r2SCAN run on α-Bi2O3, uniaxial strain ε = -1% along [100] finished: distance from bismuth to the furthest atom in its first coordination sphere = 2.782 Å, mean transverse normal strain = 0.439 %